r2SCAN+rVV10 predicts that a gain peak (mostly the symmetric C-H stretch of CH3 bonded to N) in the infrared difference spectrum (after less before, reacting groups only, field normal to the surface, 20 cm-1 line width) of the step O-H* + HfCp(NMe2)3 → O-Hf(NMe2)3* + CpH on α-cristobalite SiO2(101) with 4.9 single silanols per nm² (1.6 nm² cell) (remark: not checked against measurements; the product may have lower forms) has a ΔI_IR gained per cell (equal-height single line) of 69 km/mol.